Relaxed structures from a DFT study of interstitial C in HfZrO4 (P-1)

They can include metastable forms and reference structures, such as a clean host or a free molecule. Learned potentials proposed many of the starting structures, and made any amorphous part.

A periodic cell (CHf12O48Zr12, charge -2), relaxed in r2SCAN with forces of up to 0.42 eV/Å left:
73
Lattice="-6.0065 5.1987 -5.2178 -6.0416 -5.2094 -5.2139 -3.3502 0.0228 10.493" pbc="T T T"
O -8.545 -0.945 -7.011
Zr -10.262 0.172 -6.718
Hf -7.371 -2.429 -6.256
Hf -7.348 2.79 -6.342
O -9.096 1.738 -6.046
O -10.917 -1.302 -5.298
O -6.356 1.305 -5.155
O -6.257 -3.961 -5.068
O -11.383 1.251 -5.064
O -8.088 -1.724 -4.371
O -8.108 3.457 -4.415
Hf -9.8 -2.851 -4.105
Hf -9.8 2.371 -4.112
Zr -12.047 -0.239 -3.665
Zr -6.781 -0.207 -3.669
O -8.614 0.865 -3.41
O -10.452 -1.369 -2.68
O -5.338 3.814 -2.71
O -5.397 -1.537 -2.629
O -10.935 1.34 -2.465
O -5.854 -3.94 -2.44
O -5.934 1.37 -2.441
O -2.492 -0.857 -1.794
O -12.736 -0.813 -1.761
O -7.617 -0.885 -1.733
O -7.643 4.297 -1.745
Zr -4.239 0.177 -1.627
Zr -14.52 0.201 -1.48
Zr -9.325 0.205 -1.498
Hf -6.475 -2.433 -1.024
Hf -6.455 2.793 -1.036
O -8.209 -3.488 -0.744
O -8.186 1.741 -0.748
O -2.988 1.672 -0.664
O -9.992 -1.299 -0.063
O -4.91 -1.295 -0.074
O -10.473 1.224 0.145
O -5.386 1.283 0.157
O -12.374 -1.655 0.761
O -7.219 -1.773 0.886
O -7.204 3.439 0.878
Hf -8.96 -2.831 1.155
Hf -8.938 2.364 1.162
Zr -6.012 -0.226 1.542
Zr -0.9 -0.244 1.549
Zr -11.136 -0.249 1.574
O -7.775 -4.35 1.809
O -7.765 0.829 1.845
O -12.918 0.797 1.853
O -2.603 0.875 1.877
O -4.426 -1.37 2.523
O -9.567 -1.369 2.572
O -9.535 3.805 2.562
O -10.04 -3.853 2.798
O -10.071 1.323 2.772
O -4.931 1.346 2.756
O -6.692 -0.855 3.536
Zr -8.407 0.235 3.846
Zr -3.367 0.207 3.759
Hf -5.546 2.854 4.149
Hf -5.565 -2.436 4.192
O -7.358 1.93 4.308
O -7.326 -3.456 4.433
O -4.009 -1.282 5.146
O -9.118 -1.309 5.186
O -9.155 3.944 5.156
O -4.512 1.303 5.364
O -6.191 -2.011 6.134
Hf -8.07 2.416 6.281
Hf -8.023 -2.849 6.382
C -7.345 0.32 6.62
Zr -5.261 -0.2 6.744
O -6.618 1.424 7.365

A periodic cell (CHf12O48Zr12, charge -1, atomic moments summing to 0.7 μB), relaxed in r2SCAN with forces of up to 0.48 eV/Å left:
73
Lattice="-6.0065 5.1987 -5.2178 -6.0416 -5.2094 -5.2139 -3.3502 0.0228 10.493" pbc="T T T"
O -8.56 -0.832 -7.038
Zr -10.291 0.203 -6.722
Hf -7.4 -2.39 -6.358
Hf -7.355 2.803 -6.294
O -9.049 1.695 -5.941
O -10.941 -1.266 -5.313
O -6.407 -3.869 -5.167
O -11.406 1.283 -5.078
O -6.256 1.276 -5.098
O -8.149 -1.714 -4.437
O -8.092 3.496 -4.404
Hf -9.832 -2.82 -4.121
Hf -9.809 2.394 -4.117
Zr -12.065 -0.215 -3.665
Zr -6.949 -0.207 -3.697
O -8.656 0.896 -3.379
O -10.473 -1.356 -2.709
O -5.388 -1.355 -2.73
O -5.35 3.755 -2.683
O -5.867 -3.837 -2.463
O -5.847 1.321 -2.475
O -10.974 1.368 -2.475
O -7.675 -0.878 -1.77
O -2.538 -0.918 -1.815
O -7.605 4.34 -1.775
O -12.749 -0.844 -1.698
Zr -9.402 0.229 -1.482
Zr -4.255 0.205 -1.524
Zr -14.479 0.252 -1.404
Hf -6.494 -2.38 -1.067
Hf -6.47 2.799 -1.065
O -8.198 -3.459 -0.775
O -8.199 1.747 -0.78
O -3.093 1.767 -0.844
O -10.027 -1.271 -0.09
O -4.911 -1.279 -0.109
O -10.535 1.303 0.132
O -5.374 1.285 0.129
O -7.231 -1.751 0.841
O -12.213 -1.993 0.896
O -7.207 3.456 0.852
Hf -8.965 -2.824 1.131
Hf -8.947 2.397 1.125
C -13.315 0.387 1.303
Zr -11.214 -0.215 1.52
Zr -6.041 -0.211 1.524
Zr -0.805 -0.188 1.511
O -7.796 -4.346 1.837
O -7.772 0.872 1.785
O -2.596 0.9 1.791
O -12.641 1.393 2.024
O -9.585 -1.379 2.54
O -4.439 -1.339 2.512
O -9.565 3.857 2.544
O -4.922 1.358 2.732
O -10.105 -3.855 2.754
O -10.035 1.37 2.773
O -6.74 -0.814 3.423
Zr -8.499 0.236 3.72
Zr -3.323 0.225 3.702
Hf -5.584 -2.334 4.139
Hf -5.56 2.792 4.168
O -7.374 -3.296 4.338
O -7.314 1.766 4.412
O -3.991 -1.28 5.131
O -9.197 -1.232 5.131
O -9.131 3.924 5.153
O -4.451 1.248 5.337
O -6.38 -1.621 5.962
Hf -8.14 -2.73 6.265
Hf -8.009 2.386 6.356
Zr -5.135 -0.22 6.768
O -6.909 0.832 7.052

A periodic cell (CHf12O48Zr12, charge -1, atomic moments summing to 0.7 μB), relaxed in r2SCAN with forces of up to 0.12 eV/Å left:
73
Lattice="-6.0065 5.1987 -5.2178 -6.0416 -5.2094 -5.2139 -3.3502 0.0228 10.493" pbc="T T T"
O -8.496 -0.869 -6.961
Zr -10.227 0.222 -6.686
Hf -7.312 -2.39 -6.27
Hf -7.322 2.819 -6.262
O -9.041 1.745 -5.985
O -10.904 -1.288 -5.277
O -6.226 -3.912 -5.056
O -6.245 1.284 -5.069
O -11.348 1.255 -5.037
O -8.072 -1.712 -4.388
O -8.077 3.481 -4.381
Hf -9.77 -2.786 -4.115
Hf -9.804 2.389 -4.07
Zr -6.884 -0.205 -3.653
Zr -12.017 -0.248 -3.617
O -8.602 0.902 -3.366
O -10.359 -1.279 -2.664
O -5.298 -1.344 -2.69
O -5.266 3.856 -2.68
O -5.799 1.371 -2.477
O -5.789 -3.838 -2.437
O -10.937 1.349 -2.428
O -2.477 -0.876 -1.758
O -7.584 4.315 -1.787
O -7.596 -0.866 -1.725
O -12.713 -0.8 -1.674
Zr -9.348 0.23 -1.45
Zr -4.208 0.222 -1.488
Zr -14.461 0.243 -1.419
Hf -6.446 -2.394 -1.019
Hf -6.43 2.83 -1.046
Hf -11.577 -2.337 -0.943
O -2.981 1.741 -0.774
O -8.146 1.758 -0.761
O -8.136 -3.481 -0.706
O -4.871 -1.277 -0.076
O -9.982 -1.249 -0.007
O -5.302 1.266 0.073
O -10.497 1.309 0.172
O -7.25 3.535 0.803
O -7.155 -1.797 0.889
O -12.329 -1.711 0.935
Hf -8.922 2.401 1.128
Hf -8.893 -2.821 1.179
Zr -6.033 -0.166 1.534
Zr -11.107 -0.194 1.617
Zr -0.859 -0.215 1.556
O -7.957 0.713 1.745
O -2.515 0.947 1.84
O -7.739 -4.328 1.888
O -12.853 0.899 1.877
O -5.918 1.995 2.328
O -9.56 -1.373 2.605
O -4.41 -1.408 2.552
O -9.521 3.856 2.577
O -10.041 -3.847 2.84
C -4.871 1.329 2.813
O -10.08 1.385 2.823
O -6.719 -0.806 3.486
Zr -8.465 0.242 3.775
Zr -3.313 0.242 3.754
Hf -5.55 -2.351 4.172
O -7.288 -3.4 4.481
O -7.27 1.755 4.528
O -3.996 -1.263 5.167
O -9.1 -1.241 5.194
O -9.088 3.949 5.197
O -4.431 1.294 5.483
O -6.302 -1.704 6.094
Hf -8.007 -2.781 6.398
Hf -8.011 2.407 6.4
Zr -5.094 -0.203 6.819
O -6.83 0.904 7.103

A periodic cell (CHf12O48Zr12, charge -2), relaxed in r2SCAN with forces of up to 0.35 eV/Å left:
73
Lattice="-6.0065 5.1987 -5.2178 -6.0416 -5.2094 -5.2139 -3.3502 0.0228 10.493" pbc="T T T"
O -8.527 -0.915 -7.02
Zr -10.302 0.205 -6.753
Hf -7.35 -2.415 -6.296
Hf -7.383 2.807 -6.327
O -9.099 1.777 -6.045
C -10.941 -1.291 -5.328
O -6.254 -3.972 -5.135
O -6.278 1.261 -5.105
O -11.522 1.41 -5.103
O -10.01 -0.457 -4.712
O -8.136 3.465 -4.453
O -7.944 -1.892 -4.322
Hf -9.84 2.321 -4.153
Hf -9.826 -2.764 -4.09
Zr -12.014 -0.233 -3.699
Zr -6.915 -0.225 -3.671
O -8.538 0.984 -3.318
O -5.371 3.861 -2.815
O -5.324 -1.349 -2.718
O -10.472 -1.422 -2.557
O -5.882 -3.832 -2.527
O -10.938 1.333 -2.471
O -5.799 1.365 -2.469
O -12.809 -0.917 -1.767
O -7.654 -0.861 -1.772
O -2.526 -0.869 -1.815
O -7.679 4.294 -1.818
Zr -14.502 0.208 -1.501
Zr -9.372 0.231 -1.473
Zr -4.248 0.247 -1.485
Hf -6.478 -2.387 -1.088
Hf -6.45 2.86 -0.999
O -8.231 -3.445 -0.805
O -3.003 1.715 -0.777
O -8.185 1.702 -0.721
O -4.907 -1.267 -0.113
O -10.05 -1.266 -0.033
O -5.375 1.235 0.15
O -10.537 1.279 0.149
O -7.263 -1.698 0.809
O -7.334 3.514 0.826
O -12.385 -1.732 0.852
Hf -8.944 -2.814 1.119
Hf -8.947 2.38 1.119
Zr -6.021 -0.226 1.528
Zr -0.938 -0.241 1.488
Zr -11.174 -0.23 1.573
O -7.783 -4.308 1.821
O -2.677 0.826 1.791
O -12.891 0.89 1.809
O -7.763 0.891 1.848
O -9.564 -1.359 2.545
O -4.471 -1.391 2.49
O -9.603 3.852 2.517
O -10.096 -3.842 2.765
O -4.963 1.333 2.763
O -10.085 1.351 2.774
O -6.763 -0.884 3.46
Zr -8.485 0.229 3.746
Zr -3.355 0.216 3.708
Hf -5.592 -2.392 4.15
Hf -5.569 2.812 4.186
O -7.309 -3.464 4.442
O -7.297 1.73 4.469
O -9.111 -1.265 5.144
O -4.05 -1.275 5.113
O -9.149 3.914 5.108
O -4.486 1.287 5.375
O -6.354 -1.73 6.055
Hf -8.078 -2.812 6.348
Hf -8.072 2.405 6.358
Zr -5.166 -0.211 6.766
O -6.87 0.91 7.063

A periodic cell (CHf12O48Zr12), relaxed in r2SCAN with forces of up to 0.43 eV/Å left:
73
Lattice="-6.0065 5.1987 -5.2178 -6.0416 -5.2094 -5.2139 -3.3502 0.0228 10.493" pbc="T T T"
O -8.494 -0.86 -7.009
Zr -10.26 0.171 -6.69
Hf -7.339 -2.403 -6.298
Hf -7.375 2.839 -6.304
O -9.105 1.747 -6.07
O -10.9 -1.271 -5.298
O -11.388 1.283 -5.059
O -6.302 1.256 -5.088
O -6.283 -3.917 -5.049
O -8.112 -1.742 -4.389
O -8.139 3.467 -4.392
Hf -9.821 -2.806 -4.096
Hf -4.802 2.338 -4.096
Hf -9.838 2.403 -4.099
Zr -12.037 -0.219 -3.662
Zr -6.966 -0.226 -3.66
O -8.685 0.882 -3.391
O -10.444 -1.339 -2.672
O -5.351 -1.329 -2.691
O -5.35 3.834 -2.685
O -5.792 -3.83 -2.451
O -5.856 1.347 -2.464
O -10.983 1.355 -2.402
O -12.827 -1.084 -1.9
O -2.527 -0.841 -1.758
O -7.639 4.337 -1.78
O -7.664 -0.887 -1.746
Zr -4.244 0.245 -1.478
Zr -9.378 0.247 -1.443
Zr -14.345 0.188 -1.323
Hf -6.465 2.833 -1.058
Hf -6.468 -2.381 -1.033
O -8.143 1.745 -0.766
O -3.046 1.765 -0.782
O -8.175 -3.477 -0.718
O -4.907 -1.263 -0.077
O -10.049 -1.27 -0.042
O -5.36 1.301 0.163
O -10.399 1.393 0.184
C -12.825 -0.162 0.436
O -7.207 3.535 0.768
O -7.21 -1.718 0.878
O -12.575 -1.554 0.893
Hf -8.913 -2.832 1.204
Hf -8.888 2.467 1.155
Zr -0.91 -0.21 1.529
Zr -6.029 -0.2 1.574
Zr -11.015 -0.117 1.587
O -13.026 0.67 1.683
O -2.624 0.898 1.834
O -7.728 -4.31 1.91
O -7.739 0.933 1.874
O -4.443 -1.352 2.54
O -9.487 -1.356 2.591
O -9.57 3.882 2.574
O -10.087 -3.829 2.807
O -10.038 1.404 2.803
O -4.915 1.389 2.786
O -6.682 -0.764 3.532
Zr -3.336 0.244 3.763
Zr -8.448 0.256 3.79
Hf -5.582 -2.353 4.215
Hf -5.533 2.808 4.173
O -7.4 -3.21 4.401
O -7.266 1.748 4.557
O -9.143 -1.24 5.215
O -4.007 -1.202 5.18
O -9.211 3.892 5.195
O -4.482 1.34 5.418
O -6.296 -1.776 6.178
Hf -8.099 -2.712 6.354
Zr -5.114 -0.164 6.838
O -6.867 0.948 7.105

A periodic cell (CHf24O96Zr24, charge -2), relaxed in r2SCAN with forces of up to 0.13 eV/Å left:
145
Lattice="4.2063 -10.4216 -5.2528 -4.2767 -10.3946 5.2606 -6.9153 -0.0147 -10.4522" pbc="T T T"
Zr -3.608 -10.659 -14.177
O -2.511 -9.076 -12.97
O -4.304 -11.322 -12.268
O -4.306 -6.08 -12.257
Zr -0.926 -10.201 -11.996
Hf -3.158 -7.603 -11.551
Hf -3.148 -12.826 -11.541
O -4.869 -8.628 -11.272
O -4.829 -13.921 -11.233
O -6.725 -16.932 -10.565
C -6.732 -11.704 -10.562
O -1.555 -11.695 -10.606
O -6.711 -6.45 -10.566
O -6.69 -1.293 -10.564
O -2.05 -9.145 -10.355
O -5.791 -10.866 -9.952
O -3.921 -17.385 -9.655
O -3.908 -6.927 -9.664
O -3.73 -12.315 -9.56
Hf -5.651 -18.447 -9.366
Hf -5.616 -8.08 -9.386
Hf -0.48 -8.034 -9.385
Hf -5.597 -2.824 -9.361
Hf -5.61 -13.178 -9.336
Zr -2.75 -15.852 -8.946
Zr -7.855 -15.841 -8.922
Zr -7.799 -10.64 -8.943
Zr -2.711 -10.645 -8.933
Zr -7.838 -5.436 -8.931
Zr -2.701 -5.447 -8.948
O -4.488 -14.812 -8.659
O 0.686 -9.55 -8.687
O -4.423 -4.335 -8.655
O -4.313 -9.423 -8.548
O -1.125 -11.77 -7.976
O -6.251 -6.58 -7.963
O -1.119 -6.577 -7.974
O -6.207 -1.364 -7.957
O -6.283 -16.992 -7.945
O -6.247 -11.83 -7.792
O -6.779 -14.28 -7.698
O -1.646 -14.266 -7.736
O -6.712 -9.07 -7.708
O -1.595 -9.06 -7.728
O -6.724 -3.858 -7.713
O -3.453 -16.501 -7.014
O -8.59 -11.316 -7.005
O -3.427 -11.286 -7.007
O 1.688 -11.293 -7.041
O -8.553 -6.101 -7.01
O -3.418 -6.098 -7.021
Zr -0.034 -10.196 -6.758
Zr -5.193 -15.4 -6.74
Zr -5.157 -10.188 -6.718
Zr -5.148 -5.001 -6.744
Hf -2.282 -18.006 -6.305
Hf -7.393 -12.8 -6.276
Hf -2.272 -12.805 -6.324
Hf -7.377 -7.604 -6.308
Hf -2.249 -7.608 -6.313
O 1.159 -8.672 -6.057
O -4.004 -19.077 -6.024
O -9.128 -13.876 -5.993
O -3.996 -13.881 -6.031
O -9.09 -8.686 -6.009
O -3.95 -8.685 -5.978
O -3.956 -3.472 -6.039
O -0.714 -11.694 -5.38
O -0.685 -6.492 -5.351
O -5.847 -16.896 -5.322
O -0.731 -16.881 -5.345
O -5.819 -11.683 -5.268
O -5.813 -6.504 -5.338
O -6.309 -14.337 -5.084
O -1.187 -14.333 -5.109
O -6.29 -9.136 -5.091
O -1.158 -9.135 -5.127
O -6.245 -3.964 -5.109
O -1.173 -3.936 -5.119
O -3.039 -17.352 -4.405
O -3.032 -12.157 -4.43
O -8.152 -12.144 -4.381
O 2.103 -12.148 -4.443
O -3.005 -6.941 -4.409
O 2.131 -6.949 -4.442
O -2.993 -1.749 -4.414
Hf -4.743 -13.226 -4.118
Hf 0.378 -13.221 -4.136
Hf -4.726 -8.023 -4.117
Hf 0.41 -8.028 -4.147
Hf -4.718 -2.813 -4.138
Zr -1.831 -15.831 -3.69
Zr -6.948 -10.631 -3.671
Zr -1.834 -10.641 -3.718
Zr -1.813 -5.425 -3.706
O 1.595 -9.529 -3.475
O -3.571 -14.742 -3.418
O 1.574 -14.71 -3.419
O -8.684 -9.532 -3.402
O -3.571 -9.534 -3.415
O -3.549 -4.322 -3.43
O -0.274 -11.746 -2.815
O -0.257 -16.972 -2.723
O -5.375 -11.771 -2.692
O -5.359 -6.555 -2.711
O -0.224 -6.554 -2.737
O -0.773 -19.464 -2.491
O -5.877 -14.254 -2.47
O -0.734 -14.252 -2.484
O -5.868 -9.046 -2.468
O -0.752 -9.033 -2.53
O -0.721 -3.85 -2.49
O -2.565 -16.493 -1.784
O -7.673 -11.271 -1.756
O -2.586 -11.297 -1.817
O -2.545 -6.051 -1.799
Zr -4.291 -15.381 -1.492
Zr 0.843 -15.368 -1.5
Zr -4.268 -10.185 -1.494
Zr 0.836 -10.191 -1.534
Zr -4.265 -4.969 -1.502
Zr 0.875 -4.976 -1.519
Hf -1.389 -18.002 -1.079
Hf -6.515 -12.792 -1.055
Hf -1.357 -7.583 -1.089
Hf -1.348 -2.383 -1.079
Hf -1.361 -12.749 -1.005
O -3.119 -13.894 -0.775
O -3.108 -8.634 -0.809
O -3.073 -3.455 -0.794
O -4.965 -11.678 -0.085
O -0.295 -19.541 0.117
O -0.282 -14.395 0.131
O -0.386 -8.971 0.112
O -0.262 -3.9 0.125
O -5.406 -9.119 0.151
O -2.242 -12.107 0.825
O -2.155 -6.878 0.797
Hf -3.859 -13.222 1.111
Hf -3.826 -8.007 1.107
Zr -6.071 -10.622 1.551
O -2.685 -14.731 1.821
O -2.672 -9.5 1.815
O -4.508 -11.756 2.536
Zr -3.368 -10.184 3.717

A periodic cell (CHf24O96Zr24, charge -1, atomic moments summing to 0.6 μB), relaxed in r2SCAN with forces of up to 0.24 eV/Å left:
145
Lattice="4.2063 -10.4216 -5.2528 -4.2767 -10.3946 5.2606 -6.9153 -0.0147 -10.4522" pbc="T T T"
Zr -3.52 -10.627 -14.183
O -2.517 -9.064 -12.949
O -4.311 -11.294 -12.261
O -4.328 -6.096 -12.259
Zr -0.929 -10.223 -11.992
Hf -3.162 -12.83 -11.556
Hf -3.146 -7.608 -11.557
O -4.892 -13.882 -11.272
O -4.868 -8.682 -11.269
O -6.786 -16.868 -10.591
O -6.723 -11.697 -10.566
O -1.583 -11.698 -10.582
O -6.707 -6.503 -10.571
O -6.676 -1.309 -10.558
O -2.058 -9.15 -10.349
O -3.983 -17.235 -9.766
O -3.909 -12.164 -9.657
O -3.887 -6.979 -9.65
Hf -5.717 -18.376 -9.447
Hf -5.634 -13.232 -9.363
Hf -0.477 -8.053 -9.377
Hf -5.618 -8.041 -9.371
Hf -5.555 -2.848 -9.363
Zr -2.738 -15.852 -8.957
Zr -2.689 -5.46 -8.952
Zr -7.888 -15.831 -8.928
Zr -7.848 -10.639 -8.914
Zr -2.718 -10.649 -8.946
Zr -7.828 -5.43 -8.941
O -4.449 -9.551 -8.661
O 0.7 -9.549 -8.653
O -4.462 -4.429 -8.686
O -4.452 -14.723 -8.646
O -6.317 -16.964 -7.957
O -6.259 -11.776 -7.953
O -1.129 -11.781 -7.971
O -6.248 -6.582 -7.955
O -1.111 -6.581 -7.967
O -6.253 -1.451 -7.91
O -6.771 -14.27 -7.718
O -1.63 -14.267 -7.734
O -6.753 -9.06 -7.724
O -1.621 -9.072 -7.73
O -6.732 -3.889 -7.714
O -8.55 -6.04 -7.05
O -3.471 -16.54 -7.048
O -3.436 -11.293 -7.023
O 1.698 -11.299 -7.039
O -3.41 -6.096 -7.018
O -8.533 -11.263 -6.942
Zr -5.181 -15.412 -6.751
Zr -0.034 -10.202 -6.755
Zr -5.176 -10.191 -6.737
Zr -5.144 -4.998 -6.744
Hf -2.291 -18.031 -6.313
Hf -7.392 -12.831 -6.286
Hf -2.274 -12.811 -6.319
Hf -7.383 -7.556 -6.329
Hf -2.246 -7.608 -6.312
O 1.128 -8.655 -6.068
O -9.168 -8.512 -6.129
O -3.962 -3.456 -6.058
O -9.14 -13.865 -6.043
O -3.978 -13.895 -6.032
O -3.969 -8.682 -6.027
O -3.976 -19.136 -5.941
O -0.722 -16.907 -5.36
O -0.699 -11.699 -5.351
O -5.842 -16.922 -5.334
O -5.809 -11.687 -5.335
O -5.798 -6.484 -5.336
O -0.688 -6.485 -5.349
O -6.275 -14.386 -5.12
O -1.17 -14.34 -5.121
O -6.313 -9.111 -5.117
O -1.161 -9.143 -5.114
O -6.269 -3.924 -5.101
O -1.151 -3.923 -5.127
O 2.11 -6.935 -4.452
O -3.041 -17.347 -4.417
O -3.019 -12.163 -4.417
O 2.13 -12.136 -4.435
O -3.003 -6.958 -4.412
O -2.982 -1.739 -4.43
O -7.992 -12.417 -4.337
Hf 0.412 -13.212 -4.16
Hf -4.752 -13.23 -4.129
Hf -4.727 -8.034 -4.127
Hf 0.42 -8.036 -4.148
Hf -4.7 -2.812 -4.137
C -9.073 -10.019 -3.939
Zr -1.847 -15.832 -3.719
Zr -6.985 -10.636 -3.718
Zr -1.821 -10.644 -3.71
Zr -1.807 -5.433 -3.716
O 1.557 -14.736 -3.466
O 1.604 -9.536 -3.451
O -3.577 -14.731 -3.422
O -3.541 -9.544 -3.43
O -3.541 -4.336 -3.438
O -8.403 -9.008 -3.204
O -0.268 -16.967 -2.75
O -5.354 -11.804 -2.688
O -0.23 -11.768 -2.735
O -5.361 -6.561 -2.725
O -0.229 -6.569 -2.738
O -0.756 -19.465 -2.502
O -5.895 -14.275 -2.483
O -0.745 -14.251 -2.503
O -5.803 -9.055 -2.468
O -0.719 -9.059 -2.501
O -0.722 -3.848 -2.504
O -2.576 -16.467 -1.8
O -2.535 -11.285 -1.785
O -7.674 -11.244 -1.777
O -2.529 -6.082 -1.791
Zr -4.3 -15.381 -1.502
Zr 0.838 -15.379 -1.541
Zr -4.274 -10.194 -1.504
Zr 0.875 -10.194 -1.538
Zr -4.26 -4.982 -1.507
Zr 0.86 -4.986 -1.528
Hf -1.419 -17.998 -1.11
Hf -6.511 -12.784 -1.078
Hf -1.374 -12.796 -1.078
Hf -1.36 -7.602 -1.085
Hf -1.332 -2.378 -1.073
O -3.102 -13.862 -0.789
O -3.074 -8.677 -0.789
O -3.059 -3.458 -0.804
O -4.938 -11.684 -0.08
O -0.422 -19.481 0.072
O -0.292 -14.319 0.119
O -5.393 -9.128 0.146
O -0.271 -9.135 0.116
O -0.242 -3.927 0.111
O -2.122 -12.151 0.838
O -2.11 -6.948 0.814
Hf -3.857 -13.207 1.114
Hf -3.824 -8.028 1.116
Zr -6.051 -10.62 1.564
O -2.701 -14.73 1.809
O -2.665 -9.55 1.825
O -4.468 -11.75 2.546
Zr -3.343 -10.149 3.807

A periodic cell (CHf12O48Zr12, charge -1, atomic moments summing to 0.6 μB), relaxed in r2SCAN with forces of up to 0.37 eV/Å left:
73
Lattice="-6.0065 5.1987 -5.2178 -6.0416 -5.2094 -5.2139 -3.3502 0.0228 10.493" pbc="T T T"
O -8.422 -0.713 -6.865
Zr -10.229 0.259 -6.706
Hf -7.363 -2.369 -6.365
Hf -7.311 2.815 -6.291
O -9.06 1.802 -5.993
O -10.886 -1.272 -5.312
O -6.244 -3.932 -5.122
O -6.228 1.249 -5.112
O -11.369 1.291 -5.09
O -8.062 -1.782 -4.402
O -8.06 3.449 -4.371
Hf -9.801 -2.809 -4.131
Hf -9.784 2.393 -4.111
Zr -12.035 -0.215 -3.689
Zr -6.88 -0.238 -3.709
O -8.624 0.858 -3.431
O -5.334 -1.404 -2.692
O -10.422 -1.345 -2.712
O -5.261 3.862 -2.71
O -5.846 -3.863 -2.485
O -10.925 1.359 -2.465
O -5.805 1.369 -2.483
O -12.775 -0.919 -1.86
O -7.609 -0.863 -1.778
O -2.452 -0.845 -1.759
O -7.58 4.339 -1.783
Zr -14.468 0.223 -1.486
Zr -9.332 0.232 -1.494
Zr -4.22 0.19 -1.519
Hf -6.469 -2.39 -1.055
Hf -6.407 2.827 -1.08
O -3.049 1.778 -0.865
O -8.186 -3.444 -0.791
O -8.126 1.748 -0.794
O -9.984 -1.262 -0.102
O -4.887 -1.273 -0.087
O -10.425 1.295 0.148
O -5.339 1.284 0.131
O -12.588 -1.215 0.636
O -7.221 -1.718 0.838
O -7.178 3.49 0.793
Hf -8.99 -2.78 1.128
Hf -8.882 2.418 1.113
C -11.926 -2.196 1.426
Zr -6.011 -0.214 1.543
Zr -0.852 -0.215 1.507
Zr -11.065 -0.147 1.65
O -7.75 -4.286 1.819
O -7.707 0.913 1.85
O -2.611 0.861 1.771
O -12.828 0.989 1.95
O -4.411 -1.346 2.514
O -9.541 3.871 2.517
O -9.421 -1.3 2.598
O -4.899 1.388 2.743
O -10.047 -3.846 2.766
O -9.987 1.403 2.789
O -6.678 -0.837 3.499
Zr -3.309 0.219 3.714
Zr -8.423 0.242 3.793
Hf -5.541 -2.392 4.181
Hf -5.514 2.83 4.152
O -7.254 -3.482 4.469
O -7.228 1.801 4.487
O -3.97 -1.285 5.124
O -9.135 3.937 5.145
O -9.098 -1.278 5.174
O -4.416 1.224 5.319
O -6.267 -1.784 6.076
Hf -8.027 -2.81 6.362
Hf -7.968 2.4 6.392
Zr -5.146 -0.21 6.763
O -7.013 0.619 6.997

A periodic cell (CHf12O48Zr12, charge -1, net moment 1 μB), relaxed in HSE06 with forces of up to 0.33 eV/Å left:
73
Lattice="-6.0065 5.1987 -5.2178 -6.0416 -5.2094 -5.2139 -3.3502 0.0228 10.493" pbc="T T T"
O -8.575 -0.835 -7.051
Zr -10.287 0.208 -6.726
Hf -7.401 -2.39 -6.356
Hf -7.357 2.804 -6.295
O -9.051 1.682 -5.93
O -10.942 -1.253 -5.319
O -6.405 -3.881 -5.164
O -11.403 1.274 -5.074
O -6.253 1.268 -5.093
O -8.145 -1.702 -4.44
O -8.091 3.506 -4.408
Hf -9.831 -2.82 -4.123
Hf -9.808 2.392 -4.115
Zr -12.067 -0.214 -3.665
Zr -6.948 -0.207 -3.695
O -8.64 0.899 -3.363
O -10.486 -1.344 -2.712
O -5.398 -1.349 -2.733
O -5.363 3.77 -2.684
O -5.858 -3.851 -2.459
O -5.837 1.31 -2.472
O -10.961 1.356 -2.472
O -7.688 -0.881 -1.787
O -2.552 -0.918 -1.831
O -7.623 4.338 -1.79
O -12.763 -0.842 -1.711
Zr -9.398 0.228 -1.484
Zr -4.254 0.203 -1.529
Zr -14.477 0.255 -1.409
Hf -6.494 -2.381 -1.068
Hf -6.47 2.803 -1.066
O -8.202 -3.471 -0.772
O -8.2 1.735 -0.775
O -3.099 1.755 -0.842
O -10.03 -1.26 -0.095
O -4.914 -1.269 -0.111
O -10.531 1.293 0.133
O -5.372 1.276 0.131
O -7.227 -1.737 0.836
O -7.203 3.467 0.848
O -12.204 -1.99 0.898
Hf -8.965 -2.825 1.13
Hf -8.947 2.397 1.126
C -13.303 0.39 1.305
Zr -11.223 -0.213 1.52
Zr -6.043 -0.209 1.527
Zr -0.811 -0.188 1.513
O -7.783 -4.345 1.847
O -7.758 0.875 1.801
O -2.585 0.9 1.808
O -12.624 1.394 2.043
O -9.599 -1.367 2.538
O -4.452 -1.329 2.51
O -9.579 3.869 2.541
O -4.91 1.35 2.734
O -10.095 -3.865 2.755
O -10.021 1.357 2.777
O -6.754 -0.815 3.406
Zr -8.497 0.233 3.721
Zr -3.323 0.224 3.702
Hf -5.588 -2.333 4.141
Hf -5.562 2.794 4.169
O -7.384 -3.302 4.33
O -7.319 1.755 4.417
O -3.993 -1.272 5.127
O -9.196 -1.227 5.131
O -9.134 3.938 5.151
O -4.449 1.239 5.338
O -6.376 -1.608 5.956
Hf -8.129 -2.743 6.268
Hf -8.007 2.387 6.358
Zr -5.139 -0.218 6.767
O -6.896 0.835 7.068
